Q: What does r2SCAN+D3(BJ) give for Hf2ZrS4Se2 (P-3m1)?
A: The formation energy is -1.78 eV per atom.

Q: What does rev-vdW-DF2 give for VMoSe3Te (Cm)?
A: The formation energy is -0.55 eV per atom.

Q: What does r2SCAN meta-GGA give for Y4CoTe3 (Cmmm)?
A: The formation energy is -1.16 eV per atom.

Q: What does DFT (PBEsol) give for Mg3Y3Au2Cu (P-62m)?
A: The formation energy is -0.54 eV per atom.

Task: estimate the MS-B86bl result for TlAg2AuS2 (C2/c) (remark: doubtful: it includes the strain energy of another functional's geometry).
Answer: formation energy -0.10 eV per atom

Task: estimate the PET-OMat-S (machine-learned potential) result for MgPb4S2Se3 (R3m).
Answer: formation energy -0.57 eV per atom

Task: estimate the DFT (PBEsol) result for ScRh4Al3 (R-3m).
Answer: formation energy -1.09 eV per atom

Task: estimate the vdW-DF3-opt2 result for CsIn4I5 (R-3m) (remark: doubtful: it includes the strain energy of another functional's geometry).
Answer: formation energy -0.92 eV per atom